Calculated properties

Fe_Al in alpha-Al2O3 (R-3c) (charge +1, spin 1, about C1 symmetry, nucleus: Fe with 6 O at 1.84 to 1.92 Å, part of the defect and with the most spin) was studied in HSE06 (remark: transition-metal guests' couplings missed their lab check; the orbital term is left out, and may be large), where its isotropic hyperfine constant a of iron-57 equals -14.5 MHz and its anisotropic ⁵⁷Fe hyperfine coupling constant b (A∥ = a + 2b) equals 12.8 MHz. Within DD-PBE0 on HSE06 geometries, Fe_Ga in InGaZnO4 (P2/m) (Ga and Zn ordered in rows, charge 0, spin 5/2, about Cs symmetry, nucleus: Fe with 5 O at 1.89 to 2.17 Å, part of the defect and with the most spin) (remark: transition-metal guests' couplings missed their lab check; the orbital term is left out, and may be large) is found to have an isotropic hyperfine constant a of iron-57 of -19.8 MHz and an anisotropic ⁵⁷Fe hyperfine coupling constant b (A∥ = a + 2b) of 0.10 MHz. Fe_Hf in ordered Hf0.5Zr0.5O2 (Pc) (polar orthorhombic phase, Hf and Zr in alternate (001) planes, charge -1, spin 5/2, about C1 symmetry, nucleus: Fe with 6 O at 1.97 to 2.23 Å, part of the defect and with the most spin) was studied in PBEsol on HSE06 geometries (remark: transition-metal guests' couplings missed their lab check; the orbital term is left out, and may be large), where its isotropic hyperfine constant a of iron-57 equals -16.1 MHz and its anisotropic ⁵⁷Fe hyperfine coupling constant b (A∥ = a + 2b) equals -0.11 MHz. Fe_Ti in rutile TiO2 (P42/mnm) (charge -2, spin 2, about D2h symmetry, nucleus: Fe with 6 O at 2.04 to 2.10 Å, part of the defect and with the most spin) was studied in PBEsol on HSE06 geometries (remark: transition-metal guests' couplings missed their lab check; the orbital term is left out, and may be large), where its isotropic hyperfine constant a of iron-57 equals -18.6 MHz and its anisotropic ⁵⁷Fe hyperfine coupling constant b (A∥ = a + 2b) equals 4.04 MHz. Within PBEsol on HSE06 geometries, Fe_Zr in baddeleyite (ZrO2) (charge +1, spin 5/2, about C1 symmetry, nucleus: Fe with 6 O at 1.80 to 2.22 Å, part of the defect and with the most spin) (remark: transition-metal guests' couplings missed their lab check; not a gapped ground state in this method; the orbital term is left out, and may be large) is found to have an isotropic hyperfine constant a of iron-57 of -9.20 MHz and an anisotropic ⁵⁷Fe hyperfine coupling constant b (A∥ = a + 2b) of 2.91 MHz. Within r2SCAN on HSE06 geometries, Fe_Si in diamond cubic Si (charge +1, spin 3/2, about Cs symmetry, nucleus: Fe with 4 Si at 2.36 to 2.43 Å, part of the defect and with the most spin) (remark: transition-metal guests' couplings missed their lab check; not fully relaxed; another electronic state than HSE06's; may be spin-contaminated; sensitive to the k-mesh; the orbital term is left out, and may be large) is found to have an isotropic hyperfine constant a of iron-57 of 0.82 MHz and an anisotropic ⁵⁷Fe hyperfine coupling constant b (A∥ = a + 2b) of 1.06 MHz. Interstitial Fe in monoclinic HfO2 (P21/c) (charge +3, spin 3/2, about Ci symmetry, nucleus: Fe with 4 O at 1.81 to 1.85 Å and 2 Hf at 2.58 to 2.59 Å, part of the defect and with the most spin) was studied in r2SCAN on HSE06 geometries (remark: transition-metal guests' couplings missed their lab check; the orbital term is left out, and may be large), where its isotropic hyperfine constant a of iron-57 equals 3.67 MHz and its anisotropic ⁵⁷Fe hyperfine coupling constant b (A∥ = a + 2b) equals -4.60 MHz. Within PBEsol on HSE06 geometries, Fe_i in beta-Si3N4 (charge -2, spin 1, about Cs symmetry, nucleus: Fe with 4 Si at 2.29 to 2.42 Å and 3 N at 2.37 to 2.45 Å, part of the defect and with the most spin) (remark: transition-metal guests' couplings missed their lab check; the orbital term is left out, and may be large) is found to have an isotropic hyperfine constant a of iron-57 of 39.7 MHz and an anisotropic ⁵⁷Fe hyperfine coupling constant b (A∥ = a + 2b) of 0.86 MHz.